First-principles data

crystal, system, functional, remark, log10 of the rate constant of molecular desorption in s⁻¹ (250 °C)
amorphous SiO2 surface with an OH density of 4.1 nm⁻², "MoF6 adsorbed on a full inhibitor layer of butylphosphonic acid (bound by BuPO3H2 + OH* → PC4H10O3* + H2O; 3.4 per nm²), surface cell area 1.45 nm²", transition-state theory on rev-vdW-DF2//r²SCAN+rVV10, not checked against measurements; one patch of a glass that a learned potential made; the slab has a lower form; with estimated vibrations, 13.0